First-principles data

Task: estimate the r²SCAN result for NiCo4Pd (P3m1).
Answer: formation energy 0.04 eV per atom

Q: What does GGA-PBEsol give for KGaSiS$_4$ (No. 5)?
A: The formation energy is -0.85 eV per atom.